| Compound | Case | Theory | Remark | log10 of the reactive sticking probability at 300 °C, assuming no blocking by the layer |
|---|---|---|---|---|
| HCOOH(ads) → HCO(ads) + OH(ads) on O-covered Ru(10-15), initial O coverage 8.9 atoms nm⁻² | simulation cell of 1.35 nm² in the surface plane | harmonic transition-state theory on optB88-vdW//rev-vdW-DF2 | the same calculation in rev-vdW-DF2 missed its lab check on clean surfaces' barriers; the barrier may be too high, as the path starts above the reactants' lowest state; the layer rearranges into a higher form than its reference, and a lower one may exist; the search may have missed a lower arrangement of the layer; any barrier to entering the layer is left out | -6.3 |
| loss of one H atom from adsorbed CH₃CH(CH₃)OH to the Mo(110) surface, leaving CH₃CH(CH₂)OH* and H*, at a CO precoverage of 10.7 per nm² | simulation cell of 1.12 nm² in the surface plane | harmonic transition-state theory on RPBE//rev-vdW-DF2 | may be too fast, as any rise to the separated fragments isn't counted | -32.4 |